Simulation summary

Task: estimate the r2SCAN+rVV10 result for monoclinic YNaKCl₅ [C2/c, monoclinic].
Answer: volume 29.7 Å³ per atom

Q: What does r2SCAN shifted to the HSE06 gap give for tetragonal HgLi₂GeO₄ [I4̄2m, tetragonal]?
A: The refractive index at long wavelengths is 1.93, the electronic permittivity is 3.74, the refractive index at 589 nm is 2.00, the birefringence at long wavelengths is 0.043, the birefringence at 589 nm is 0.046 and the onset of direct absorption at 1 per μm is 3.12 eV.

Q: What does r2SCAN+rVV10 give for monoclinic CaAg₂Na₂Cl₆ [C2/m, monoclinic]?
A: The volume is 23.2 Å³ per atom.

Task: estimate the r2SCAN result for AgSbS2 [P2/c].
Answer: mean Bader basin volume (Ag) 19.8 Å³, mean Bader basin volume (Sb) 21.7 Å³ and mean Bader basin volume (S) 24.0 Å³

Task: estimate the r2SCAN+U+rVV10 result for monoclinic VBa₂I₆ [P2₁/c, monoclinic].
Answer: nearest neighbours (V–I) 2.85 Å and nearest neighbours (Ba–I) 3.44 Å

Task: estimate the r2SCAN+rVV10 result for tetragonal Cs₄GeSe₄ [P4₂/nmc, tetragonal].
Answer: mean Bader basin volume (Cs) 41.3 Å³, mean Bader basin volume (Ge) 14.6 Å³ and mean Bader basin volume (Se) 44.2 Å³

Q: What does r2SCAN give for MgZr2Ag [P4mm]?
A: The shear modulus is 37.3 GPa, the Young's modulus is 96.6 GPa, the Poisson ratio is 0.29, the density is 6.15 g/cm³, the hydrostatic bulk modulus is 77.6 GPa and the universal anisotropy index is 1.4.

Q: What does r2SCAN+U give for NaNiZr2F11 [C2/m]?
A: The electrons per atom (filled shells, Ni 3d) is 8.1, the band centre from the valence band top (filled shells, Ni 3d) is -1.29 eV, the electrons per atom (filled shells, Zr 4d) is 1.5, the band centre from the valence band top (filled shells, Zr 4d) is -3.81 eV, the electrons per atom (filled shells, F 2p) is 5.6 and the band centre from the valence band top (filled shells, F 2p) is -2.65 eV.